Compound  Case  Functional  ΔE_form at ε_vol = -1.5% (hydrostatic), q = +1, EF at VBM [meV]  ΔE_form at ε_vol = +1.5% (hydrostatic), q = +1, EF at VBM [meV]  Formation energy relative to the unstrained crystal at -2% biaxial strain in the (001) plane, most stable orientation, defect charge +1, Fermi energy at the valence band edge [meV]  Formation energy relative to the unstrained crystal at +2% biaxial strain in the (001) plane, most stable orientation, defect charge +1, Fermi energy at the valence band edge [meV]  Strain-induced shift in formation energy for the lowest-energy defect orientation, uniaxial stress along [110], -1% strain, q = +1, EF = E_VBM [meV]  Strain-induced shift in formation energy for the lowest-energy defect orientation, uniaxial stress along [110], +1% strain, q = +1, EF = E_VBM [meV]
Si  pair made of a substitutional platinum atom and the fluorine interstitial, most stable geometry for each charge state  HSE06  65  -66  154  17  37  -50